First-principles data

formula; space group; system; method; remark; computed smallest direct gap [eV]
SnGeSi4; P3m1; -; hybrid DFT (HSE06); doubtful; 0.481
InAlPAs; R3m; +3% biaxial strain in the (0001) plane; GLLB-SC; -; 1.732
TiGeO4; I-4m2; +2% biaxial strain in the (001) plane, other dimensions held; HLE17; -; 2.458
rhombohedral ScTl2InCl6; R3, no. 146; +3% strain along the [1-100] axis, no transverse cell relaxation; hybrid DFT (HSE06); -; 3.903
monoclinic PbCl4; C2/c, no. 15; -; DD-r²SCANH; -; 4.308
orthorhombic La2S2Te; Immm, no. 71; -; hybrid DFT (HSE06); -; 3.036
NaLuTe2; R-3m; -; OFR2; -; 2.479
Sn2Cd3SSe4; R3m; on the lattice of Sn2Ge3SSe4; hybrid DFT (HSE06); doubtful; 1.227
monoclinic Mg4Se3Te; Cm, no. 8; uniaxially strained by +1% along [010]; r²SCANh+SOC; -; 3.068
trigonal Sn3Ge2Si; P3m1, no. 156; -; DFT (LDA); doubtful: the gap is so narrow that the bands may be crossed or inverted; 0.046
tetragonal Zr3GeO8; I-42m, no. 121; -; DFT-PBEsol; -; 4.202
orthorhombic BeCdSeTe; Pmm2, no. 25; +1.5% strain along the [001] axis, no transverse cell relaxation; PBEsol0; -; 2.330